With r2SCAN+rVV10, we obtain for a gain peak (mostly the antisymmetric C-H stretch of CH3 bonded to O) in the infrared difference spectrum (after less before, reacting groups only, field normal to the surface, 20 cm-1 line width) of the step O-H* + O-Hf(OMe)3* → (O)2Hf(OMe)2* + MeOH (earlier: Hf(OMe)4 monomer binds at O-H and loses OMe as MeOH) on amorphous SiO₂ with a surface OH density of 4.1 nm⁻² (A_cell = 1.5 nm²) (remark: such values missed their lab check in r2SCAN+rVV10; one small patch, and a learned potential made the glass; the product may have lower forms) a harmonic frequency of 3076 cm⁻¹.